MACE-MPA-0 (machine-learned potential) run on Sc3HfAg4 [P4/mmm] finished: K_0 = 80 GPa
HSE12 run on NbRh2 [Fd-3m] finished: electronic density of states near the Fermi level (within about 0.2 eV) = 1.032 states/eV per atom